Compound & Symmetry & Functional & Remark & Debye characteristic temperature from elastic data [K] & measured \\
\hline
AlGa$_{5}$P$_{2}$As$_{4}$ & C2/m, monoclinic & PBEsol & - & 278.3 & - \\
Ru3GaAl2 & Cmmm & PBEsol & - & 499.2 & - \\
Cd$_{2}$Hg$_{2}$ZnSe$_{5}$ & Cm, monoclinic & Stillinger-Weber (force field) & - & 215.3 & - \\
VCuAu & Ama2, orthorhombic & PET-OMat-S (machine-learned potential) & - & 268.8 & - \\
Ni$_{3}$Te$_{2}$Se$_{4}$ & C2/m, monoclinic & PBEsol & - & 302.0 & - \\
CdSnO3 & R3c & PBEsol & - & 446.0 & - \\
Ga$_{6}$P$_{5}$As & C2, monoclinic & HSE06 & - & 429.7 & - \\
Pd$_{5}$Au$_{3}$ & Cmmm, orthorhombic & r2SCAN & - & 225.9 & - \\
YIn2Sc3Pd6 & Immm & PET-MAD-S 1.6 (machine-learned potential) & - & 250.7 & - \\
ScCuSeS & Cm & HSE06 & - & 333.2 & - \\
Y$_{2}$CuGa & P4/mmm, tetragonal & PBEsol & - & 300.0 & - \\
La3As2S & Immm & PBEsol & - & 295.1 & - \\
Ag$_{3}$AuSn$_{2}$S$_{4}$Te$_{2}$ & P1, triclinic & PET-OMAD-S+D3(BJ) (machine-learned potential) & - & 142.1 & - \\
open-framework Si (Si24) & Cmcm, orthorhombic & r2SCAN & - & 584.0 & Si (Fd-3m): Debye temperature 640 K (bulk value) \\
AgZn2AlSe4 & I-42m & PBEsol & - & 249.2 & - \\
Hf$_{2}$RuAu$_{6}$ & C2/m, monoclinic & PBEsol & - & 231.6 & - \\
BaSr2Fe2Si4O14 & C2 & MACE-MPA-0 (machine-learned potential) & - & 496.9 & - \\
Hg4SeS3 & Cm & r2SCAN & - & 152.4 & - \\
Sr3InAlSi2 & Imm2 & PBEsol & - & 304.8 & - \\
Ba$_{3}$La$_{3}$AsP$_{2}$Se$_{3}$ & Cm, monoclinic & HSE06 & - & 258.6 & - \\
HfZr$_{5}$In$_{6}$ & Immm, orthorhombic & PBEsol & - & 299.8 & - \\
PdPt2Si2 & P4/mbm & PBEsol & - & 260.6 & - \\
Ir$_{2}$Rh$_{3}$Pt$_{2}$ & C2/m, monoclinic & PET-OMAD-S (machine-learned potential) & - & 421.5 & - \\
Fe2Co3PdPt & Cm & EAM (force field) & - & 293.3 & - \\
Fe$_{2}$Pt$_{3}$Ni$_{4}$ & C2/m, monoclinic & PET-OMat-S (machine-learned potential) & - & 345.7 & - \\
VRuIrGa & F$\bar{4}$3m, cubic & PBEsol & - & 347.8 & - \\
BaSrCrNbO$_{6}$ & F$\bar{4}$3m, cubic & r2SCAN & not the ground state & 605.9 & - \\
CaLa$_{2}$Pd & Pnma, orthorhombic & PBEsol & - & 163.7 & - \\
TiV$_{5}$ & P2/m, monoclinic & PBEsol & - & 323.1 & - \\
B$_{5}$PAs$_{2}$Sb$_{2}$ & Imm2, orthorhombic & PET-OMat-S (machine-learned potential) & - & 575.2 & - \\
Li$_{2}$MgZrS$_{4}$ & P2/m, monoclinic & PET-MAD-S 1.6 (machine-learned potential) & - & 442.5 & - \\
PtCo$_{2}$Ru$_{2}$Al$_{5}$ & C2/m, monoclinic & PET-OMat-S (machine-learned potential) & - & 405.4 & - \\